Simulation summary

rhombohedral barium titanate, +3% uniaxial deformation along [0001], cell otherwise fixed / revPBE / electron effective mass m*: 1.33 m_e [experiment: BaTiO3 (P4mm): electron mass 6.5 m_e (n-type)]
NbBiBa2O6 (space group Fm-3m) / LDA (remark: doubtful) / electron effective mass m*: 1.03 m_e